With G0W0 from r2SCAN + r2SCAN+rVV10 relaxation energies, we obtain for a vanadium substitutional on Hf in 1T-hafnium disulfide (remark: less sure for a partly filled d or f shell; a doubtful quasiparticle; not converged with the cell's size; not checked against measurements) a charge-state transition level (+/0) referenced to the VBM of 0.47 eV.
Calculations on a B substitutional on La (B_La) in hexagonal lanthanum oxide in No. 164 with DFT-HSE06 (remark: r2SCAN misplaces the host's 4f levels; the carriers may be the host's own; a charge may not be stable; the host's gap may be too narrow) yield a charge-state transition level (3+/2+) referenced to the VBM of 0.81 eV, a charge-state transition level (3+/2+) under the CBM of 4.42 eV, a charge-state transition level (2+/0) referenced to the VBM of 1.27 eV and a charge-state transition level (2+/0) under the CBM of 3.96 eV.
Calculations on a Sr substitutional on Ta (Sr_Ta) in ferroelectric lithium tantalate with DFT-HSE06 (remark: the host's gap is unsure) yield a charge-state transition level (3+/+) referenced to the VBM of 1.33 eV, a charge-state transition level (3+/+) under the CBM of 4.10 eV, a charge-state transition level (+/3−) referenced to the VBM of 1.77 eV and a charge-state transition level (+/3−) under the CBM of 3.65 eV.
Calculations on Si on Al's site next to Ti on Al's site in wurtzite AlN in P63mc (in its lowest form at each charge) with DFT-HSE06 (remark: not checked against measurements) yield a charge-state transition level (+/0) referenced to the VBM of 4.36 eV, a pressure derivative of the (+1/0) level position above the valence-band maximum of 13 meV/GPa and a d[E_C − ε(+1/0)]/dP of 31 meV/GPa.
Calculations on C on Si's site in β-Si3N4 in P63/m (net spin 1 μB at charge +1 and 0 μB at charge 0) with DFT-HSE06 yield a charge-state transition level (+/0) referenced to the VBM of 0.45 eV and a charge-state transition level (+/0) under the CBM of 5.32 eV.
Calculations on interstitial C adjacent to a substitutional Zn atom (C_i–Zn_Si) in silicon-I (net spin 0 μB at charge 0 and 1 μB at charge -1, in a metastable form at charge 0) with DFT-HSE06 (remark: the same atoms are lower as another defect) yield a charge-state transition level (0/−) referenced to the VBM of 0.56 eV and a charge-state transition level (0/−) under the CBM of 0.58 eV.
Calculations on W on In's site in zinc-blende InP in F-43m (in its lowest form at each charge) with DFT-HSE06 yield a charge-state transition level (+/0) referenced to the VBM of 1.19 eV, a pressure derivative of the (+1/0) level position above the valence-band maximum of -16 meV/GPa and a d[E_C − ε(+1/0)]/dP of 104 meV/GPa.
Calculations on a Sr substitutional on Ga (Sr_Ga) in α-gallium oxide in No. 167 with r2SCAN with HSE06 band edges + a polaron self-interaction correction (remark: the host's gap may be too narrow; the carriers probably lie mostly on the host's atoms; this method missed its lab check) yield a charge-state transition level (0/−) referenced to the VBM of 1.54 eV and a charge-state transition level (0/−) under the CBM of 3.10 eV.
Calculations on a Sr substitutional on Al (Sr_Al) in AlGa3P4 in No. 215 (an ordered alloy) with r2SCAN with HSE06 band edges (remark: a charge may not be stable; this method missed its lab check) yield a charge-state transition level (+/0) referenced to the VBM of 0.10 eV and a charge-state transition level (+/0) under the CBM of 2.19 eV.
Calculations on interstitial H (H_i) in cubic zinc selenide (net spin 0 μB at charge +1 and 1 μB at charge 0) with DFT-r2SCAN (remark: one charge is never the lowest (negative U); this method missed its lab check) yield a charge-state transition level (+/0) referenced to the VBM of 1.78 eV and a charge-state transition level (+/0) under the CBM of 0.10 eV.
Calculations on interstitial O in MgZn7Se8 in F-43m (an ordered alloy) with DFT-HSE06 (remark: a lower state may be missing; the host's gap may be too narrow; this method missed its lab check) yield a charge-state transition level (0/2−) referenced to the VBM of 1.73 eV and a charge-state transition level (0/2−) under the CBM of 0.77 eV.
With HISS, we obtain for an Au substitutional on Hf (Au_Hf) in HZO in No. 7 (net spin 0 μB at charge +1 and 1 μB at charge 0) (remark: this method missed its lab check) a charge-state transition level (+/0) referenced to the VBM of 1.77 eV and a charge-state transition level (+/0) under the CBM of 4.73 eV.
Calculations on a F interstitial adjacent to a Na substitutional on Ca (F_i–Na_Ca) in calcium fluoride in No. 225 (in its lowest form at each charge) with DFT-HSE06 (remark: not checked against measurements) yield a charge-state transition level (+/0) referenced to the VBM of 0.83 eV, a pressure derivative of the (+1/0) level position above the valence-band maximum of -16 meV/GPa and a d[E_C − ε(+1/0)]/dP of 92 meV/GPa.
Calculations on Ni_W–V_Se complex in free-standing monolayer 2H-WSe2 with r2SCAN+rVV10 (remark: such values missed their lab check) yield a charge-state transition level (+/0) referenced to the VBM of 0.15 eV, a charge-state transition level (+/0) under the CBM of 1.55 eV, a charge-state transition energy E(+1/0) on the absolute vacuum scale of -5.20 eV, a charge-state transition level (0/−) referenced to the VBM of 1.12 eV, a charge-state transition level (0/−) under the CBM of 0.58 eV and a charge-state transition energy E(0/-1) on the absolute vacuum scale of -4.23 eV.
With r2SCAN+rVV10+SOC, we obtain for Pt adatom on a freestanding 1T-phase ZrS2 monolayer (remark: at one charge the adatom has sunk in, nearly as a split interstitial; one charge is never the lowest in HSE06 (negative U); such values missed their lab check) a charge-state transition level (2+/+) referenced to the VBM of -0.02 eV, a charge-state transition level (2+/+) under the CBM of 1.52 eV and a charge-state transition energy E(+2/+1) on the absolute vacuum scale of -6.78 eV.
Calculations on a Rh substitutional on Ga (Rh_Ga) in AlGa7As8 in No. 216 (an ordered alloy, on the 4a site with 4 As neighbours at a mean 2.46 Å) with G0W0 from r2SCAN + r2SCAN relaxation energies (remark: spin-orbit coupling matters here, and is left out; less sure for a partly filled d or f shell; not converged with the cell's size; not checked against measurements) yield a charge-state transition level (+/0) referenced to the VBM of 0.65 eV and a charge-state transition level (0/−) referenced to the VBM of 1.01 eV.
Calculations on interstitial O in MgZnSe2 in P-4m2 (an ordered alloy) with r2SCAN+rVV10 with HSE06 band edges (remark: a lower state may be missing; the host's gap may be too narrow) yield a charge-state transition level (+/0) referenced to the VBM of 0.26 eV, a charge-state transition level (+/0) under the CBM of 2.69 eV, a charge-state transition level (0/2−) referenced to the VBM of 1.84 eV and a charge-state transition level (0/2−) under the CBM of 1.10 eV.
Calculations on an Y substitutional on Cd (Y_Cd) in CdMg3Te4 in No. 215 (an ordered alloy) with r2SCAN+rVV10 with HSE06 band edges + a polaron self-interaction correction (remark: spin-orbit coupling matters here, and is left out; less sure for a partly filled d or f shell; the host's gap may be too narrow; this method missed its lab check) yield a charge-state transition level (+/0) referenced to the VBM of 2.58 eV and a charge-state transition level (+/0) under the CBM of 0.18 eV.
With DD-RSH-CAM, we obtain for interstitial Pt (Pt_i) in stibnite antimony trisulfide in No. 62 (remark: a lower state may be missing; spin-orbit coupling matters here, and is left out; less sure for a partly filled d or f shell; this method missed its lab check) a charge-state transition level (4+/2+) referenced to the VBM of 0.63 eV, a charge-state transition level (4+/2+) under the CBM of 1.18 eV, a charge-state transition level (2+/0) referenced to the VBM of 0.65 eV, a charge-state transition level (2+/0) under the CBM of 1.16 eV, a charge-state transition level (0/2−) referenced to the VBM of 1.20 eV and a charge-state transition level (0/2−) under the CBM of 0.61 eV.
Calculations on Au_i in amorphous Si3N4 (mean over cells' lowest sites) with DFT-r2SCAN (remark: not checked against measurements; a learned potential made the glass; charge or spin leaves the guest in some cells; the guest binds to a flaw of the glass in some cells; inside a band) yield a charge-state transition level (3+/2+) referenced to the VBM of -0.62 eV.
Calculations on a P substitutional on Se (P_Se) in Zn4SeS3 in No. 215 (an ordered alloy) with DD-RSH-CAM (remark: this method missed its lab check) yield a charge-state transition level (+/0) referenced to the VBM of 0.75 eV, a charge-state transition level (+/0) under the CBM of 2.96 eV, a charge-state transition level (0/−) referenced to the VBM of 1.12 eV and a charge-state transition level (0/−) under the CBM of 2.59 eV.
With r2SCAN with HSE06 band edges, we obtain for a Ni substitutional on In (Ni_In) in AlInP2 in No. 115 (remark: not converged with the cell's size; less sure for a partly filled d or f shell; a charge may not be stable; this method missed its lab check) a charge-state transition level (+/0) referenced to the VBM of 0.05 eV and a charge-state transition level (+/0) under the CBM of 2.21 eV.
Calculations on a C substitutional on O (C_O) in rutile tin dioxide (net spin 1 μB at charge +5 and 0 μB at charge +4, in a metastable form at charge +5) with DFT-r2SCAN (remark: it has rearranged away from the named sites; one charge is never the lowest (negative U); the same atoms are lower as another defect; an unsure charge correction; one charge would lose its carrier to a band; this method missed its lab check) yield a charge-state transition level (5+/4+) referenced to the VBM of -0.18 eV and a charge-state transition level (5+/4+) under the CBM of 1.96 eV.
Calculations on an extra Co atom in amorphous In2O3 (mean over cells' lowest sites) with DFT-r2SCAN (remark: not checked against measurements; a learned potential made the glass; charge or spin leaves the guest in some cells; a charge between them is left out, as it didn't stay on the guest; inside a band) yield a charge-state transition level (3+/−) referenced to the VBM of 1.42 eV.
With DD-r2SCAN, we obtain for a N-site vacancy adjacent to a Fe substitutional on Ga (V_N–Fe_Ga) in hexagonal gallium nitride (net spin 4 μB at charge +2 and 5 μB at charge +1) a charge-state transition level (2+/+) referenced to the VBM of 0.97 eV and a charge-state transition level (2+/+) under the CBM of 2.72 eV.
With DD-r2SCAN, we obtain for a Sr substitutional on Zr adjacent to a C substitutional on O (Sr_Zr–C_O) in monoclinic zirconia (in its lowest form at each charge) (remark: its two charges lie on unlike sites or axes; not checked against measurements) a charge-state transition level (0/−) referenced to the VBM of 3.59 eV, a pressure derivative of the (0/-1) level position above the valence-band maximum of 30 meV/GPa and a d[E_C − ε(0/-1)]/dP of -28 meV/GPa.
With DD-r2SCAN, we obtain for a Ge substitutional on Si adjacent to a C substitutional on Si (Ge_Si–C_Si) in α-quartz silica in No. 154 (in its lowest form at each charge) (remark: not checked against measurements) a charge-state transition level (+/0) referenced to the VBM of 2.59 eV, a pressure derivative of the (+1/0) level position above the valence-band maximum of -93 meV/GPa and a d[E_C − ε(+1/0)]/dP of 222 meV/GPa.
With DFT-HSE06, we obtain for a B substitutional on O (B_O) in ZnMgO2 in No. 26 (an ordered alloy, on the 2a site with 2 Mg + 2 Zn neighbours at a mean 1.98 Å) (remark: a charge may not be stable; the host's gap may be too narrow) a charge-state transition level (3+/2+) referenced to the VBM of 2.74 eV, a charge-state transition level (3+/2+) under the CBM of 1.13 eV, a charge-state transition level (2+/+) referenced to the VBM of 2.83 eV and a charge-state transition level (2+/+) under the CBM of 1.04 eV.
Calculations on a Ni substitutional on Ge (Ni_Ge) in α-quartz germanium dioxide in No. 152 with r2SCAN with HSE06 band edges (remark: less sure for a partly filled d or f shell; the host's gap may be too narrow; this method missed its lab check) yield a charge-state transition level (0/−) referenced to the VBM of 2.63 eV, a charge-state transition level (0/−) under the CBM of 2.86 eV, a charge-state transition level (−/2−) referenced to the VBM of 5.04 eV and a charge-state transition level (−/2−) under the CBM of 0.45 eV.
With DFT-HSE06, we obtain for a Rh substitutional on Mg (Rh_Mg) in tetragonal magnesium fluoride (remark: less sure for a partly filled d or f shell; the carriers may be the host's own; a charge may not be stable; the host's gap may be too narrow) a charge-state transition level (2+/+) referenced to the VBM of 0.80 eV and a charge-state transition level (2+/+) under the CBM of 8.66 eV.
Calculations on a W substitutional on Cd (W_Cd) in sphalerite-type cadmium telluride (in its lowest form at each charge) with DFT-HSE06 (remark: not checked against measurements) yield a charge-state transition level (+/0) referenced to the VBM of 1.24 eV, a pressure derivative of the (+1/0) level position above the valence-band maximum of -23 meV/GPa and a d[E_C − ε(+1/0)]/dP of 109 meV/GPa.
With r2SCAN with HSE06 band edges, we obtain for a Na substitutional on In (Na_In) in Al3InP4 in No. 215 (an ordered alloy) (remark: the host's gap may be too narrow) a charge-state transition level (+/0) referenced to the VBM of 0.36 eV, a charge-state transition level (+/0) under the CBM of 2.04 eV, a charge-state transition level (0/−) referenced to the VBM of 0.82 eV, a charge-state transition level (0/−) under the CBM of 1.58 eV, a charge-state transition level (−/2−) referenced to the VBM of 1.15 eV and a charge-state transition level (−/2−) under the CBM of 1.26 eV.